We ran DFT (PBEsol) on Zr2PdAs3 (P-4m2) and found that its average DOS within approximately ±0.4 eV of the Fermi level is 0.446 states/eV per atom.
When STe2 (Fmmm) is calculated with DFT-LDA (remark: doubtful), the average DOS within approximately ±0.4 eV of the Fermi level is 0.471 states/eV per atom.
We ran vdW-DF3-opt1 on ScNi4In (Cmmm) and found that its average DOS within approximately ±0.4 eV of the Fermi level is 0.821 states/eV per atom.
We ran DFT (PBEsol) on NbPd2Al (P4/mmm) and found that its average DOS within approximately ±0.4 eV of the Fermi level is 0.598 states/eV per atom.
We ran HSE06 hybrid DFT on Nb3TaHf2N6 (R32) and found that its average DOS within approximately ±0.4 eV of the Fermi level is 0.254 states/eV per atom.
When SnAg2 (P-1) is calculated with DFT (PBEsol), the average DOS within approximately ±0.4 eV of the Fermi level is 0.325 states/eV per atom.
We ran DFT (PBEsol) on RuPt3 (Pm-3m) and found that its average DOS within approximately ±0.4 eV of the Fermi level is 1.422 states/eV per atom, its arithmetic mean of the Voigt and Reuss shear moduli is 123.4 GPa, its Hill Young's modulus E_H is 326.1 GPa, its max. Γ phonon freq. (computed cell) is 201.0 cm-1, its ν_H is 0.321 and its polycrystalline longitudinal sound velocity is 4.895 km/s.
We ran r2SCAN meta-GGA on GeP2 (Pa-3) (at 16 GPa) and found that its average DOS within approximately ±0.4 eV of the Fermi level is 0.162 states/eV per atom.
We ran r2SCAN meta-GGA on GaSr2Si (C2) and found that its average DOS within approximately ±0.4 eV of the Fermi level is 0.419 states/eV per atom and its max. Γ phonon freq. (computed cell) is 257.7 cm-1.
When MgScPt (P21/m) is calculated with r2SCAN meta-GGA, the average DOS within approximately ±0.4 eV of the Fermi level is 0.548 states/eV per atom.
When Nb2Ta2V (P-1) is calculated with optPBE-vdW, the average DOS within approximately ±0.4 eV of the Fermi level is 1.477 states/eV per atom.
We ran DFT (PBEsol) on Pb3Fe3Ru3TiHf2 (Imm2) and found that its average DOS within approximately ±0.4 eV of the Fermi level is 0.469 states/eV per atom, its arithmetic mean of the Voigt and Reuss shear moduli is 89.39 GPa, its Hill Young's modulus E_H is 232.6 GPa, its ν_H is 0.301, its polycrystalline longitudinal sound velocity is 4.865 km/s and its v_t (polycrystal) is 2.597 km/s.
When Zn4AgInSc6 (I4/mmm) is calculated with r2SCAN meta-GGA, the average DOS within approximately ±0.4 eV of the Fermi level is 0.733 states/eV per atom.
When Rh4SrBaGe2As2 (Amm2) is calculated with mBEEF, the average DOS within approximately ±0.4 eV of the Fermi level is 0.398 states/eV per atom.
When Zn3Fe3RuOs2Ta3 (Imm2) is calculated with DFT (PBEsol), the average DOS within approximately ±0.4 eV of the Fermi level is 0.859 states/eV per atom, the spin polarisation near the Fermi level is -44.11 %, the max. Γ phonon freq. (computed cell) is 246.4 cm-1, the maximum local spin moment is 0.782 Bohr magnetons and the E_mix (ref. TaRuFeZn and TaOsFeZn, both F-43m) is -0.787 meV per atom.
We ran r2SCAN+SOC on Ti4HfSc (P-6) and found that its average DOS within approximately ±0.4 eV of the Fermi level is 0.996 states/eV per atom.
When MoV (Pm-3m) is calculated with WC, the average DOS within approximately ±0.4 eV of the Fermi level is 0.839 states/eV per atom and the enthalpy of mixing ΔH_mix with respect to pure Im-3m molybdenum and Im-3m vanadium is -122.4 meV per atom.
When Co6MgP4 (P-6m2) is calculated with DFT (PBEsol), the average DOS within approximately ±0.4 eV of the Fermi level is 0.568 states/eV per atom.
We ran AM05 on rock-salt HfN (Fm-3m) and found that its average DOS within approximately ±0.4 eV of the Fermi level is 0.292 states/eV per atom.
When FeBe3 (P4/mmm) (+1.6% uniaxial strain along [110]) is calculated with HSE06 hybrid DFT (remark: not the ground state; doubtful: it relaxed to a cell whose proportions differ from the given one's by over 8%), the average DOS within approximately ±0.4 eV of the Fermi level is 0.221 states/eV per atom, the max. Γ phonon freq. (computed cell) is 588.7 cm-1, the maximum local spin moment is 2.407 Bohr magnetons, the energy difference ΔE with respect to the unstrained lattice is 1.126 meV per atom and the uniaxial stress σ (positive in tension) is 1.421 GPa.
We ran HISS on Pd2TaHf3Sb6 (Fmm2) and found that its average DOS within approximately ±0.4 eV of the Fermi level is 0.352 states/eV per atom and its E_mix (ref. Ta2PdSb3 and Hf2PdSb3, both P-4m2) is 2.326 meV per atom.
When Ba3MgZn2Cu6 (C2/m) is calculated with r2SCAN meta-GGA (remark: doubtful), the average DOS within approximately ±0.4 eV of the Fermi level is 0.496 states/eV per atom.
When W2TaN3 (R32) is calculated with DFT (PBEsol), the average DOS within approximately ±0.4 eV of the Fermi level is 0.444 states/eV per atom, the arithmetic mean of the Voigt and Reuss shear moduli is 205.9 GPa, the Hill Young's modulus E_H is 525.9 GPa, the max. Γ phonon freq. (computed cell) is 561.6 cm-1, the E_mix (ref. WN and TaN, both P-6m2) is -5.605 meV per atom and the ν_H is 0.277.
When CuCrSe4 (P2/m) (lattice parameters set to CrAuSe4 values) is calculated with GAM, the average DOS within approximately ±0.4 eV of the Fermi level is 0.366 states/eV per atom and the maximum local spin moment is 3.488 Bohr magnetons.
When Sn3C2Ge (Cm) is calculated with HSE06 hybrid DFT, the average DOS within approximately ±0.4 eV of the Fermi level is 0.034 states/eV per atom.
When Ba10CaLa (I4/mmm) (+2% biaxial strain in the (100) plane) is calculated with HSE06 hybrid DFT, the average DOS within approximately ±0.4 eV of the Fermi level is 1.301 states/eV per atom, the energy difference ΔE with respect to the unstrained lattice is 2.731 meV per atom and the average in-plane stress (tensile positive) is 0.336 GPa.
We ran HSE06 hybrid DFT on GaIn2Ni3Fe3Nb3 (Imm2) (remark: doubtful: the cell isn't fully relaxed) and found that its average DOS within approximately ±0.4 eV of the Fermi level is 0.356 states/eV per atom, its spin polarisation near the Fermi level is -37.66 %, its maximum local spin moment is 2.615 Bohr magnetons and its E_mix (ref. NbFeNiGa and NbFeNiIn, both F-43m) is 7.765 meV per atom.
We ran HSE06 hybrid DFT on In4Ga2N3As3 (P3m1) and found that its average DOS within approximately ±0.4 eV of the Fermi level is 0.076 states/eV per atom.
We ran optB88-vdW on Ca6LaSr3Ba2 (I4mm) and found that its average DOS within approximately ±0.4 eV of the Fermi level is 1.353 states/eV per atom.
When LaY2Cd3 (P-3m1) is calculated with WC, the average DOS within approximately ±0.4 eV of the Fermi level is 1.017 states/eV per atom.
When Ti2Te5S (Pm) is calculated with HSE06+D3(BJ), the average DOS within approximately ±0.4 eV of the Fermi level is 0.195 states/eV per atom and the E_mix (ref. TiS3 and TiTe3, both P21/m) is 22.65 meV per atom.
We ran HSEsol on Cu2ZnBa (C2/m) (remark: doubtful) and found that its average DOS within approximately ±0.4 eV of the Fermi level is 0.439 states/eV per atom.